Calculated properties

dangling bond on an N atom bonded to two Si atoms close to the interface of nitrided SiO2 with Si(110), 0.3 Å into the amorphous SiO2 from interface 2, total charge +1, reaction: N-H + H in a bond of the channel → bare N + H2 by r²SCAN + transition-state theory with a kT/h prefactor (remark: one path at one site in one model; a route with other bond changes is lower; not checked against measurements) → log10 of the zero-point-corrected forward rate per second (at 125 °C) -13.5, log10 of the zero-point-corrected forward rate per second (at 400 °C) -2.5, log10 of the zero-point-corrected reverse rate per second (at 125 °C) -10.0, log10 of the zero-point-corrected reverse rate per second (at 400 °C) -0.4
carbon dangling bond with three silicon back bonds near the interface between SiO2 and the polar surfaces of 4H-SiC, 0.8 Å into the 4H-SiC from interface 2, the C face, (000-1), of 4H-SiC against SiO2, total charge 0, reaction: C• + HF → C-F + H by HISS + transition-state theory with a kT/h prefactor (remark: one path at one site in one model; not checked against measurements) → log10 of the zero-point-corrected forward rate per second (at 125 °C) -23.7, log10 of the zero-point-corrected forward rate per second (at 400 °C) -8.5, log10 of the zero-point-corrected reverse rate per second (at 125 °C) -1.1, log10 of the zero-point-corrected reverse rate per second (at 400 °C) 4.8